* the gas-phase reaction SeHMe → SeMe + H: PBE0-D3(BJ) Se-H distance to the leaving ligand in the reactant 1.466 Å, total Wiberg-Mayer bond order to the leaving ligand 0.98, relaxed force constant of the bond that breaks 346 N/m, Bader charge on the leaving ligand in the reactant -0.11 e, electronic dissociation energy to unrelaxed fragments 335 kJ/mol